Computed values

crystal & symmetry & case & method & result \\
\hline
ordered W0.5Mo0.5 & Cmme, no. 67 & +1.5% (001) biaxial strain & EAM (force field) & energy relative to the unstrained cell 10.71 meV/atom; mean in-plane stress, positive in tension 7.043 GPa \\
Br4Na2Zn & Pnma, no. 62 & -2.25% (001) biaxial strain & GGA-PBEsol & energy relative to the unstrained cell 2.342 meV/atom; mean in-plane stress, positive in tension -0.518 GPa \\
Si2CGe & Cm & +2% biaxial strain in the (001) plane & CHGNet 0.3.0 (machine-learned potential) & energy relative to the unstrained cell 5.834 meV/atom; mean in-plane stress, positive in tension 3.125 GPa \\
ordered Mg0.5Zn0.5Te & R3m, no. 160 & uniaxial strain ∥ [11-20]: -1.5%, transverse dimensions constant & vdW-DF-cx & energy relative to the unstrained cell 1.482 meV/atom; uniaxial stress, positive in tension -0.981 GPa \\